| compound | symmetry | system | method | remark | DOS within ~0.2 eV of EF [states/eV per atom] |
|---|---|---|---|---|---|
| AlCoLa | #14 | (001) surface, 10.1 Å thin film | SCAN+rVV10 | - | 0.653 |
| Sn₂RhCa | #63 | (001) surface, 7.5 Å thin film | DFT-PBEsol | doubtful | 0.508 |